DFT results

freestanding (101)-oriented tetragonal ZrO2 (P42/nmc) thin film with a thickness of 3 cation layers, clean slab, indexed to a 3.6 × 3.6 × 5.2 Å bulk cell by HSE06 on r2SCAN+rVV10 geometries (remark: not checked against measurements) → specific surface energy (mean of both faces) 1.1 J/m2, energy with respect to the bulk monoclinic (P21/c) phase 638.2 meV per cation, energy of the uncleaved crystal above the bulk monoclinic phase (space group P21/c) 95.3 meV per cation, absolute value of the vacuum-level discontinuity across the film 0.00 eV
a free-standing (010) film of 6 cation layers cut from non-polar orthorhombic (Pbcn) Hf0.5Zr0.5O2, indexed on a 4.9 × 5.7 × 5.2 Å cell, Hf and Zr in alternate planes, with 1 H2O taken up on each face per 26 Å² cell by one-shot HSE06 on r2SCAN+rVV10 orbitals and geometries (remark: the same calculation in r2SCAN+rVV10 missed its lab check; it may have no barrier to the lower form; only metastable) → specific surface energy (mean of both faces, relative to the crystal and free H2O at 0 K) 0.6 J/m2, energy of adsorption on the initially bare film, per H2O (negative when energetically favoured) -1.212 eV
substrate-free ultrathin HfO2 film (polar orthorhombic Pmn21 parent phase, (110) orientation, 8 cation layers), clean slab, indexed to a 3.4 × 5.1 × 3.8 Å bulk cell by PBEsol on r2SCAN+rVV10 geometries (remark: not checked against measurements) → specific surface energy (mean of both faces) 1.3 J/m2, energy with respect to the bulk monoclinic (P21/c) phase 358.0 meV per cation, energy of the uncleaved crystal above the bulk monoclinic phase (space group P21/c) 115.1 meV per cation, absolute value of the vacuum-level discontinuity across the film 0.01 eV